First-principles data

crystal; symmetry; method; calculated band gap [eV]
Ag2CdGeTeS3; P1; mTASK; 1.8